First-principles data

Compound & Symmetry & Functional & G_Hill [GPa] & Hill Young's modulus EH [GPa] & c11 [GPa] & c12 [GPa] & c13 [GPa] & c33 [GPa] \\
\hline
PbGe2SSe2 & P-3m1 & PET-MAD-S 1.6 (machine-learned potential) & 33.04 & 83.03 & 97.19 & 28.55 & 42.93 & 88.26 \\